First-principles data

- Hf2TaGe6 [C222]: r2SCAN formation energy -0.4 eV per atom
- NbCoGe [F-43m]: PBEsol formation energy -0.6 eV per atom
- Fe₂YBSi [I4mm]: HSE06 (remark: doubtful: it includes the strain energy of another functional's geometry) formation energy -0.3 eV per atom
- BiSc₄Te₂Se [I4/mmm]: PBEsol formation energy -1.2 eV per atom
- InCo₈Zr₃ [P3m1]: SOGGA11 (remark: doubtful: it includes the strain energy of another functional's geometry) formation energy -0.3 eV per atom
- Hg₂CdSTe₂ [Cmc2₁]: rVV10 (remark: doubtful: it includes the strain energy of another functional's geometry) formation energy -0.2 eV per atom
- Sn₂CuLa₈ [P1̄]: PBEsol formation energy -0.4 eV per atom
- Mg5SSe4 [Imm2]: PBEsol formation energy -1.3 eV per atom
- WRu2Zn [P4/mmm]: MACE-MPA-0 (machine-learned potential) formation energy -0.1 eV per atom
- In₂Se₂S₃ [C2/m]: LDA (remark: doubtful: it includes the strain energy of another functional's geometry) formation energy -0.3 eV per atom
- AlCu₅Pt₄ [P1̄]: HSE06 (remark: doubtful: it includes the strain energy of another functional's geometry) formation energy -0.4 eV per atom
- ordered Ta₀.₇₅Nb₀.₂₅Zn₃ [P6̄m2]: SevenNet-l3i5 (machine-learned potential) formation energy 0.0 eV per atom
- tetragonal GeS₂ [I4̄2d]: BLYP formation energy -0.3 eV per atom; vs measured: GeS2 (phase not stated): formation enthalpy -125.4 kJ/mol (298 K)
- PdAuSn4 [P4/mmm]: HSE06 formation energy -0.2 eV per atom
- BaSrZn₂SiSn [P3m1]: PBEsol formation energy -0.5 eV per atom
- VScB₄ [P6/mmm]: PBEsol formation energy -0.9 eV per atom
- GaAlNAs [Pmn21]: PBEsol+D3 (remark: doubtful: it includes the strain energy of another functional's geometry) formation energy -0.6 eV per atom
- B₇N₄P₃ [Imm2]: r2SCAN formation energy -0.5 eV per atom
- ordered Mg₀.₅Zn₀.₅Te [Pmn2₁]: AM05 formation energy -0.5 eV per atom
- SnNi₅Se₂ [I4/mmm], 2D form, layer number N = 1: LDA formation energy -0.3 eV per atom
- BiSc₂SbTe₆ [Cm]: r²SCAN+rVV10 (remark: doubtful: it includes the strain energy of another functional's geometry) formation energy -0.8 eV per atom
- Li2ZrO3 [Cmmm]: r2SCAN formation energy -3.0 eV per atom; vs measured: Li2ZrO3 (C2/c): formation enthalpy -1760.2 kJ/mol (298.15 K)
- ZnCu₂SiS₃Se [Cm]: r²SCAN+D3(BJ) (remark: doubtful: it includes the strain energy of another functional's geometry) formation energy -0.7 eV per atom
- HgZnMg₂Te₄ [Pm]: PET-OMAD-S+D3(BJ) (machine-learned potential) formation energy -0.5 eV per atom